{"compound": "K4Cu2Sb3Te8", "space_group": "P-3m1", "method": "PBEsol, harmonic", "minimum PBEsol ω_opt at Γ (< 0 if imaginary) [cm-1]": -14, "GGA-PBEsol frequency of the top Gamma-point phonon excluding the LO shift [cm-1]": 169, "PBEsol frequency of the softest cell-doubling mode (negative values denote imaginary modes) [cm-1]": -15, "GGA-PBEsol frequency of the leading phonon instability (negative, 0 if absent) [cm-1]": -15, "maximum lattice vibrational frequency at the PBEsol level [cm-1]": 169}
{"compound": "Cs₃Ni₂As₃O₁₀", "space_group": "P1, #1", "method": "r2SCAN+U", "crystal density [g cm⁻³]": 4.57, "energy relative to the most stable decomposition products [meV per atom]": 27}
{"compound": "Cs2SrAu4", "space_group": "Pbam", "method": "PBE", "net magnetic moment μ [μB/atom]": 0.00}
{"compound": "Ti₅Fe₃O₁₂", "space_group": "P1, #1", "method": "r2SCAN+U", "formation energy from the elements [eV atom⁻¹]": -2.73}
{"compound": "CrCsSe₂", "space_group": "Fd3̄m, #227", "method": "PBE", "formation energy from the elements [eV atom⁻¹]": -0.61}
{"compound": "IrNa₂Si₃", "space_group": "P6₃/mmc, #194", "method": "PBE", "net magnetic moment μ [μB/atom]": 0.00}
{"compound": "AlGaPdGd₆", "space_group": "Immm, #71", "method": "r²SCAN", "crystal density [g cm⁻³]": 7.77, "cohesive energy (E_coh) [eV atom⁻¹]": 4.24, "D(EF) [per eV per atom]": 0.784}
{"compound": "Bi₃In₂LiNa₂", "space_group": "Cmcm, #63", "method": "r2SCAN+rVV10", "atomic volume [Å3/atom]": 30.0}
{"compound": "NiMnY", "space_group": "C2/m, #12", "method": "r²SCAN", "formation energy from the elements [eV atom⁻¹]": -0.27}
{"compound": "UNaCs₂Br₆", "space_group": "Fm3̄m, #225", "method": "r2SCAN+rVV10", "remark": "the magnetic order is undecided", "net magnetic moment μ [μB/atom]": 0.30}
{"compound": "RhNiCl₆", "space_group": "P312, #149", "method": "r2SCAN+U", "atomic volume [Å3/atom]": 22.8}
{"compound": "Ga₃Ca₄", "space_group": "P4/mmm, #123", "system": "element: Li", "method": "r²SCAN", "average Li intercalation voltage [V]": 0.46}
{"compound": "InZn₂Y₂H₂", "space_group": "P4bm, #100", "method": "r²SCAN", "net magnetic moment μ [μB/atom]": 0.00}
{"compound": "Ru₂YGe₂", "space_group": "I4/mmm, #139", "method": "r²SCAN", "net magnetic moment μ [μB/atom]": 0.00}
{"compound": "LaYS4", "space_group": "Aea2", "method": "r2SCAN+rVV10", "formation energy from the elements [eV atom⁻¹]": -2.01}
{"compound": "FeTaO4", "space_group": "P2/c", "method": "PBE", "formation energy from the elements [eV atom⁻¹]": -2.14}